a free-standing (001) film of 6 cation layers cut from brookite (Pbca) TiO2, indexed on a 9.2 × 5.4 × 5.1 Å cell, with 1 NH3 taken up on each face per 50 Å² cell by r2SCAN+rVV10 (remark: not checked against measurements) → surface stress along the cell's 5.44 Å edge (positive if tensile) 1.45 N/m, surface stress perpendicular to the cell's 5.44 Å edge (positive if tensile) 0.45 N/m, magnitude of the shear surface stress along the cell's 5.44 Å edge 0.90 N/m